Simulation summary

Formula & System & Method & Interatomic distance from P to its 3rd nearest N among the neighbours of P and of its original site [Å] & Longitudinal spring constant between phosphorus and its 3rd nearest nitrogen atom among the neighbors of its relaxed and initial positions [eV/Å²] & Phosphorus–nitrogen separation for the 4th closest N in the combined coordination environment of P and its unrelaxed site [Å] & Stretching constant k(P–N) for the 4th nearest N among atoms neighboring P or its starting site [eV/Å²] \\
\hline
beta-Si3N4 & substitutional P on the Si site, q = -3, off-site relaxation to a geometry resembling P_i + neighboring vacancy & DFT-r2SCAN & 2.83 & 1.0 & 3.56 & -0.4 \\